DFT results

## AuRbS (No. 63)
evGW0@PBEsol results
computed E_g (direct): 3.490 eV